Computed values

At the B2GP-PLYP-D3(BJ)//ωB97X-D3(BJ) level, the gas-phase dissociative electron attachment e⁻ + NiCpF → NiCp + F⁻ (remark: not checked against measurements) shows a thermochemical threshold energy at 0 K of 1.29 eV.
According to r²SCAN-D4//ωB97X-D3(BJ), dissociative electron ionisation of an isolated RhCl(PF3)2 molecule giving neutral Rh(PF3)2, Cl⁺ and 2 outgoing electrons (remark: not checked against measurements) has a thermochemical threshold energy at 0 K of 16.86 eV.